With r²SCAN, we obtain for the (110) surface of Zr5TaZn4 (space group P4/mmm) (4.7 Å film) a vacuum work function of 3.72 eV.

With r²SCAN, we obtain for the (010) surface of Hf2CuGe2 (space group C2/m) (3.8 Å film) a vacuum work function of 4.44 eV.

Calculations on a (001)-oriented film of BaCuSe2 (about 9 Å thick (on the ordered crystal's own axes)) with rev-vdW-DF2 yield a near-Fermi-level density of states (DOS, window half-width ≈ 0.2 eV) of 0.266 states/eV per atom.

With HSE06, we obtain for the neutral S vacancy (next to 2 Mn and 1 Ti) in a sheet of TiMn2S6 (27-atom cell) (remark: doubtful: the run may have ended in a false, metastable or unconverged electronic or spin state) a valence band maximum below the vacuum level of 5.92 eV.

Calculations on a Zr substitutional on In (3-fold site) in rhombohedral In3Se4 (space group R-3m, no. 166) (1 in 12) with optB86b-vdW yield a near-Fermi-level density of states (DOS, window half-width ≈ 0.4 eV) of 0.271 states/eV per atom.

Calculations on Ti2CuAl (space group P21/m) with PBEsol yield a near-Fermi-level density of states (DOS, window half-width ≈ 0.2 eV) of 0.747 states/eV per atom.

Calculations on rhombohedral CoNi2Al4 (space group R-3m, no. 166) with PBEsol (remark: without LO-TO splitting) yield a top zone-centre optical mode of 372 1/cm.

Calculations on tetragonal Ni3Si (space group I4/mmm, no. 139) with r²SCAN yield a near-Fermi-level density of states (DOS, window half-width ≈ 0.2 eV) of 1.018 states/eV per atom.

Calculations on a (110)-oriented film of LaAu2 (about 8 Å thick, with Pt for the outermost Au) with HSE06 yield a vacuum work function of 3.46 eV.

With HSE06, we obtain for a (100)-oriented tetragonal AuAsO4 surface (space group I-4, no. 82) (6.0 Å film) a calculated band gap Eg of 3.36 eV.

With PBEsol, we obtain for cubic Cs4Ta3BiO12 (space group Im-3m, no. 229) a near-Fermi-level density of states (DOS, window half-width ≈ 0.4 eV) of 0.548 states/eV per atom.

Calculations on the (110) surface of Ni2AgAl3 (space group P4/mmm) (4.1 Å film) with MACE-MPA-0 (machine-learned potential) yield a surface energy per unit area of 1.36 J/m^2.

Calculations on monoclinic InSbSe (space group Pm, no. 6) with HSE06+D3 yield a cell volume per atom of 34.0 Å³ per atom.

Calculations on CaMgF4 (space group I41md) with HSE06 yield a calculated band gap Eg of 8.89 eV.

With HISS, we obtain for monoclinic ZrTiB (space group Cm, no. 8) a near-Fermi-level density of states (DOS, window half-width ≈ 0.4 eV) of 0.465 states/eV per atom and a formation energy referenced to the C2/m phases of Zr2B and Ti2B of 69.50 meV/atom.

Calculations on the neutral Cu vacancy in monoclinic Au5Ag2Cu (space group C2/m, no. 12) (32-atom cell, from the pure elements) with r2SCAN+SOC (remark: doubtful: it includes the strain energy of another functional's geometry) yield a defect formation energy of 0.37 eV.

With r²SCAN, we obtain for a (100)-oriented tetragonal KLiZnTe2 surface (space group I-4m2, no. 119) (17.3 Å film) a valence band maximum below the vacuum level of 4.59 eV.

Calculations on orthorhombic Ba2CuGeSi2 (space group Fmmm, no. 69) with MS-B86bl yield a near-Fermi-level density of states (DOS, window half-width ≈ 0.4 eV) of 0.319 states/eV per atom.

With r²SCAN, we obtain for a (10-10)-oriented trigonal CoAl5 surface (space group P-3m1, no. 164) (9.7 Å film) a vacuum work function of 4.16 eV.

Calculations on neutral interstitial N in monoclinic In2GaAl3N6 (space group Pm, no. 6) (24-atom cell) with r²SCAN yield a total spin magnetic moment of the cell of 1 μB and a largest local spin magnetic moment μ_spin of 0.414 μB.

With LDA, we obtain for an In substitutional on Hg (site 3 of 4) in monoclinic MgHg4Te5 (space group Cm, no. 8) (1 in 12) (remark: doubtful: it includes the strain energy of another functional's geometry) a ΔE_sub of -0.24 eV.

Calculations on tetragonal Y5PdIn4 (space group P4/mmm, no. 123) with HISS yield a near-Fermi-level density of states (DOS, window half-width ≈ 0.2 eV) of 0.440 states/eV per atom.

Calculations on triclinic Cd2SiGeP3As (space group P1, no. 1) with HSE06 yield a density of 4.555 g cm⁻³, an avg. NN distance rNN of 2.353 Å, a unit-cell parameter a of 5.761 Å, a unit-cell edge length b of 5.801 Å, a cell length c of 6.736 Å and an average distance between Si and its 4 nearest neighbours of 2.279 Å.

Calculations on a Sb substitutional on Mg in orthorhombic MgLaNO (space group Pca21, no. 29) (1 in 8) with HSE06 yield a calculated largest Eg near the Fermi energy of 1.601 eV, a calculated occupied-unoccupied gap of 0.610 eV, a total spin magnetic moment of the cell of 1 μB and a largest local spin magnetic moment μ_spin of 0.068 μB.